Computed values

When the gas-phase dissociative electron attachment e⁻ + AlH2(NMe3) → AlH(NMe3)⁻ (as loosely held pieces) + H is calculated with ωB97M-V//ωB97X-D3(BJ) (remark: not checked against measurements), the thermodynamic threshold energy at 0 K is 2.87 eV.

We ran ωB97M-V//ωB97X-D3(BJ) on the gas-phase ion-pair formation e⁻ + InMe(nPr) → InMe⁻ + nPr⁺ (rearranged) + e⁻ (remark: not checked against measurements) and found that its thermodynamic threshold energy at 0 K is 7.91 eV.

When the gas-phase ion-pair formation e⁻ + SiH(OEt) → SiH⁻ + OEt⁺ (rearranged) + e⁻ is calculated with CCSD(T)//ωB97X-D3(BJ) (remark: not checked against measurements), the thermodynamic threshold energy at 0 K is 9.75 eV.

When the gas-phase dissociative ionization e⁻ + AlMe2I → AlMe2⁺ + I + 2 e⁻ is calculated with ωB97M-V//ωB97X-D3(BJ) (remark: not checked against measurements), the thermodynamic threshold energy at 0 K is 9.77 eV.

We ran PBE0-D3(BJ)//ωB97X-D3(BJ) on the gas-phase dissociative ionization e⁻ + MeCp → C5H4⁺ (SMILES [C]1C=CC=C1) + CH3 + 2 e⁻ (parent molecule: methylcyclopentadienyl radical) (remark: not checked against measurements) and found that its thermodynamic threshold energy at 0 K is 12.95 eV.

We ran B2GP-PLYP-D3(BJ)//ωB97X-D3(BJ) on H atom elimination from GeH2(PH3) upon gas-phase electron capture to leave the GeH(PH3)⁻ anion (remark: not checked against measurements; a ground state's spin is unsure) and found that its thermodynamic threshold energy at 0 K is 2.31 eV.

When the gas-phase ion-pair formation e⁻ + TeH(NEtMe) → TeH⁻ + NEtMe⁺ (rearranged) + e⁻ is calculated with ωB97M-V//ωB97X-D3(BJ) (remark: not checked against measurements), the thermodynamic threshold energy at 0 K is 4.81 eV.

We ran CCSD(T)//ωB97X-D3(BJ) on the gas-phase dissociative ionization e⁻ + AsO2 → AsO⁺ + O + 2 e⁻ (remark: not checked against measurements) and found that its thermodynamic threshold energy at 0 K is 11.89 eV.